C₂H₂_ad → 2 CH_ad on Ru(101̄1) was studied in harmonic transition-state theory on optB88-vdW//rev-vdW-DF2 (remark: the same calculation in rev-vdW-DF2 missed its lab check on barriers), where its log10 of the forward rate constant in s⁻¹ (200 °C) equals 8.9, its log10 of the forward rate constant in s⁻¹ (300 °C) equals 9.6, its log10 of the forward rate constant in s⁻¹ (400 °C) equals 10.1, its log10 of the backward rate constant in s⁻¹ (300 °C, per site at unit coverages) equals -0.9 and its log10 of the reaction probability per collision from the gas (300 °C) equals 0.0.

Within harmonic transition-state theory on rev-vdW-DF2, Mo(CO)₃* → Mo(CO)₂* + CO* on Mo(111) (remark: this method missed its lab check on barriers) is found to have a log10 of the forward rate constant in s⁻¹ (200 °C) of 9.7, a log10 of the forward rate constant in s⁻¹ (300 °C) of 9.8, a log10 of the forward rate constant in s⁻¹ (400 °C) of 10.0 and a log10 of the backward rate constant in s⁻¹ (300 °C, per site at unit coverages) of 10.5.